Computed values

We ran SevenNet-0+D3(BJ) (machine-learned potential) on CdK2Cl4 in C2/m, no. 12 (remark: without LO-TO splitting) and found that its highest phonon wavenumber at q = 0 (without LO–TO splitting) is 229 cm-1.
We ran PET-OMat-S (machine-learned potential) on W2Cr3N5 in P-6m2 (remark: without LO-TO splitting) and found that its highest phonon wavenumber at q = 0 (without LO–TO splitting) is 592 cm-1.
We ran SevenNet-0 (machine-learned potential) on Cu4LiMn7 in Pmm2, no. 25 (remark: without LO-TO splitting) and found that its highest phonon wavenumber at q = 0 (without LO–TO splitting) is 503 cm-1.
We ran MACE-MPA-0 (machine-learned potential) on NiMo2W in P4/mmm, no. 123 (remark: without LO-TO splitting) and found that its highest phonon wavenumber at q = 0 (without LO–TO splitting) is 195 cm-1.
When CoPt7 in Fm-3m, no. 225 is calculated with GGA-PBEsol (remark: without LO-TO splitting), the highest phonon wavenumber at q = 0 (without LO–TO splitting) is 211 cm-1.
When CdLiAgSiSe4 in I-4, no. 82 is calculated with PET-OMat-S (machine-learned potential) (remark: without LO-TO splitting), the highest phonon wavenumber at q = 0 (without LO–TO splitting) is 403 cm-1.
When CsHN2MoO9 in P21/c, no. 14 is calculated with PET-OMat-S (machine-learned potential) (remark: without LO-TO splitting), the highest phonon wavenumber at q = 0 (without LO–TO splitting) is 3263 cm-1.
We ran PET-MAD-S 1.6 (machine-learned potential) on Na9NTe3 in Pm-3m, no. 221 (remark: without LO-TO splitting) and found that its highest phonon wavenumber at q = 0 (without LO–TO splitting) is 289 cm-1.
We ran EAM (force field) on Co7Cu in Imm2 (remark: without LO-TO splitting) and found that its highest phonon wavenumber at q = 0 (without LO–TO splitting) is 316 cm-1.
We ran PET-MAD-S 1.6 (machine-learned potential) on PbZn4S3Se2 in Imm2 (remark: without LO-TO splitting) and found that its highest phonon wavenumber at q = 0 (without LO–TO splitting) is 307 cm-1.
We ran PET-OMat-S (machine-learned potential) on Cd2CrAl3O8 in R-3m (remark: without LO-TO splitting) and found that its highest phonon wavenumber at q = 0 (without LO–TO splitting) is 724 cm-1.
We ran PET-OMat-S (machine-learned potential) on In2Ni2Na in C2/m, no. 12 (remark: without LO-TO splitting) and found that its highest phonon wavenumber at q = 0 (without LO–TO splitting) is 257 cm-1.